{"compound": "O/Ir(111) after exposure to 100 L of O2 at 300 K", "method": "kinetic Monte Carlo on BEEF-vdW (VASP)", "atomic oxygen coverage Θ [ML]": 0.55}
{"compound": "interfacial Si hop in Si(110)/SiO2 (model D, route Si³⁺-O-Si⁴⁺, across #7, Si-O-Si = 127°, strain ε = -3.0%)", "method": "hybrid DFT (HSE06)", "E_f (relative to the atom in c-Si) [eV]": 4.70, "E_final − E_initial for the jump [eV]": -0.530, "migration barrier height ΔEm [eV]": 0}
{"compound": "O adsorbed on monolayer Cu on Ru/Rh(111)", "method": "BEEF-vdW (VASP, free layers: 2, k points: 12, layers: 4)", "adsorption energy ΔE_O at θ = 1/4 ML [eV]": -1.80}
{"compound": "Ir Σ3(111) grain boundary with C at interstitial site 1 (2-fold supercell)", "method": "DFT (r2SCAN)", "grain boundary expansion [angstrom]": 0.577, "GB resistance-area product (RA) [fΩ m²]": 0.52}
{"compound": "As for Si in plane 4 (site 6, with 4 Si as neighbours) at a contact of amorphous Ti0.50Si0.50 on Si, wide sample 6", "method": "r2SCAN (VASP, relaxed, k points: 3)", "segregation energy E_seg from the bulk [eV]": -0.45, "ΔΦBn [eV]": -0.374, "dopant-induced volume change [Å^3]": 1.39}
{"compound": "Σ11(332) GB in Mo with interstitial O at site 2", "method": "DFT (r2SCAN)", "E_seg per defect [eV]": -2.44, "grain boundary expansion [angstrom]": 0.420}
{"compound": "Σ27(115) grain boundary in Ir with P at interstitial site 1 and H at interstitial site 3", "method": "LDA (Quantum ESPRESSO, on a learned potential's structure)", "E_seg per defect [eV]": -1.77, "grain boundary formation energy [J m⁻²]": 0.37}
{"compound": "oxygen on a monolayer of Mo on W(110) at +6% strain", "method": "the mean of r2SCAN and BEEF-vdW", "adsorption energy ΔE_O at θ = 1/4 ML [eV]": -4.33, "wavenumber of the perpendicular mode of adsorbed O at 1/4 ML [cm^-1]": 425, "surface–subsurface layer swap energy with adsorbed O [eV atom⁻¹]": 0.13}
{"compound": "Mo Σ3(111) grain boundary", "method": "DFT (r2SCAN)", "grain boundary expansion [angstrom]": 0.283, "GB resistance-area product (RA) [fΩ m²]": 0.748}
{"compound": "Ge-site Al impurity in the amorphous overlayer of Ti0.33(Si,Ge)0.67/Si0.5Ge0.5 contact sample #3 (site #6, neighbors Ti ×3, Ge ×1, Si ×2)", "method": "DFT (r2SCAN)", "dopant-induced volume change [Å^3]": -1.38, "E_res after dopant removal [eV]": 0.00025, "abs(ΔV) remaining after removal of the dopant [Å^3]": 0.12}
{"compound": "Sb hopping along Si³⁺-O-Si⁴⁺ at a Si(110)/SiO2 interface, model A (across 6: Si-O-Si 131°)", "method": "r2SCAN (VASP, relaxed, arrangements: 5, force limit: 0.03, spin orbit: False)", "E_f (relative to the atom in c-Si) [eV]": 2.69}
{"compound": "indium atom replacing silicon at film site 10, with 5 titanium and 3 silicon neighbours, in wide sample 6 of an amorphous Ti0.50Si0.50 contact to silicon", "method": "HSE06 (our DFT code, unrelaxed, spin orbit: False)", "segregation energy E_seg from the bulk [eV]": -0.6, "ΔΦBn [eV]": 0.005}
{"compound": "S for Si in the film (site 13, with 6 Ti and 1 Si as neighbours) at a contact of amorphous Ti0.50Si0.50 on Si, sample 8", "method": "HSE06+SOC", "segregation energy E_seg from the bulk [eV]": -2.69, "ΔΦBn [eV]": 0.032}
{"compound": "C hopping along O-Hf(for Si⁴⁺)-NH(for O) at a Si(110)/SiO2 interface, model A (around 7: Si-O-Si 128° and 145°)", "method": "PET-MAD (a learned potential)", "E_final − E_initial for the jump [eV]": -1.80}
{"compound": "a Σ17(334) grain boundary in Mo with S for its roomy atom and C for its tight atom", "method": "r2SCAN (CP2K, on a learned potential's structure, mesh ang: 28, transmission mesh ang: 130)", "GB resistance-area product (RA) [fΩ m²]": 1.089}
{"compound": "O2 on bare (0001)-oriented cobalt", "method": "r2SCAN (our DFT code, free layers: 2, k points: 16, layers: 6)", "activation barrier for dissociation of O2 [eV]": 0.00, "reaction energy for dissociative O2 adsorption [eV]": -5.27, "Φ before O2 adsorption [eV]": 4.99}